Computed values

DD-PBE0 on HSE06 geometries predicts that B in an interstitial position in diamond cubic Si [Fd-3m] (charge 0, spin 1/2, about Cs symmetry, nucleus: Si with 4 Si at 2.34 to 2.35 Å, 3.48 Å from the atom with the most spin, mean of 2 alike) (remark: this charge is never the stable one; the isotropic part lacks core polarization) has a ²⁹Si isotropic hf coupling (A_xx + A_yy + A_zz)/3 of -24.0 MHz and an A_dip(²⁹Si) (A∥ = A_iso + 2A_dip) of -3.00 MHz.
r2SCAN on HSE06 geometries predicts that the complex formed by a substitutional Ga impurity at the Si site and a substitutional N impurity at the O site in alpha-quartz SiO2 (charge +1, spin 1/2, about C1 symmetry, nucleus: Si with 3 O at 1.59 to 1.63 Å and 1 N at 1.82 Å, 1.82 Å from the atom with the most spin) (remark: the isotropic part lacks core polarization) has a ²⁹Si isotropic hf coupling (A_xx + A_yy + A_zz)/3 of 19.8 MHz and an A_dip(²⁹Si) (A∥ = A_iso + 2A_dip) of -1.05 MHz.
r2SCAN on HSE06 geometries predicts that the complex formed by a substitutional As impurity at the Si site and a Si-site vacancy in 4H-SiC [P6_3mc] (4H polytype, charge -2, spin 1/2, on the quasi-cubic site of Si and the quasi-cubic site of Si, about C1 symmetry, nucleus: Si with 4 C at 1.83 to 1.91 Å, 1.83 Å from the atom with the most spin) (remark: the isotropic part lacks core polarization) has a ²⁹Si isotropic hf coupling (A_xx + A_yy + A_zz)/3 of 30.4 MHz and an A_dip(²⁹Si) (A∥ = A_iso + 2A_dip) of 0.59 MHz.